We ran DFT (PBEsol) on polar orthorhombic (Pca21) HfO2 with Sr on 3.12% of the cation sites and Nb on 6.25% of the cation sites (stress-free, one quasi-random Hf29Nb2SrO64 cell, single domain, axis 1 the long one and 3 along the polarization as counted from fluorite) (remark: not checked against measurements) and found that its piezoelectric coefficient d33 is -2.0 pm/V, its piezoelectric coefficient d31 is -3.3 pm/V, its piezoelectric coefficient d32 is -1.9 pm/V, its piezoelectric coefficient d15 is -2.4 pm/V, its piezoelectric coefficient d24 is 8.8 pm/V and its d33,f (clamped film, along c) is -3.63 pm/V.